r²SCAN gives Zn3Al2 (R-3m, No. 166) a real part of the dielectric function at 633 nm of -32 and an imaginary part of the dielectric function at 633 nm of 26.
r2SCAN+rVV10 predicts that Ba5La3S8 (R-3m, No. 166) has a real part of the dielectric function at 633 nm of 1.5 and an imaginary part of the dielectric function at 633 nm of 1.3.
r²SCAN gives Sc8C3OS4 (R-3m, No. 166) a real part of the dielectric function at 633 nm of 9.7 and an imaginary part of the dielectric function at 633 nm of 3.5.
r²SCAN gives Rh5Zn2Sn (I4/mmm, No. 139) a real part of the dielectric function at 633 nm of -8.7 and an imaginary part of the dielectric function at 633 nm of 28.
r²SCAN gives Y3NbRu4 (P4/mmm, No. 123) a real part of the dielectric function at 633 nm of 2.6 and an imaginary part of the dielectric function at 633 nm of 19.
r²SCAN predicts that ScMn2Si2 (I4/mmm, No. 139) has a real part of the dielectric function at 633 nm of 2.1 and an imaginary part of the dielectric function at 633 nm of 19.
r²SCAN predicts that Sr2AgIn6 (C2/m, No. 12) has a real part of the dielectric function at 633 nm of -11 and an imaginary part of the dielectric function at 633 nm of 19.
r2SCAN+rVV10 gives AuSn5Te4 (I4/mmm, No. 139) a real part of the dielectric function at 633 nm of -17 and an imaginary part of the dielectric function at 633 nm of 29.
r²SCAN predicts that Pt3Cu2Zn4 (C2/m, No. 12) has a real part of the dielectric function at 633 nm of -11 and an imaginary part of the dielectric function at 633 nm of 13.
r²SCAN predicts that Zr2TiIr9 (P4/mmm, No. 123) has a real part of the dielectric function at 633 nm of 10 and an imaginary part of the dielectric function at 633 nm of 21.
r²SCAN predicts that CuIn4 (I4/mmm, No. 139) has a real part of the dielectric function at 633 nm of -33 and an imaginary part of the dielectric function at 633 nm of 22.
r²SCAN predicts that BaAu2Sn2 (I4/mmm, No. 139) has a real part of the dielectric function at 633 nm of -10 and an imaginary part of the dielectric function at 633 nm of 14.